Computed values

[DFT-r2SCAN] MgZrNi2Bi2 (I-42d), (1 1 0)-oriented surface, 8.7 Å slab: electron affinity (EA) = 3.86 eV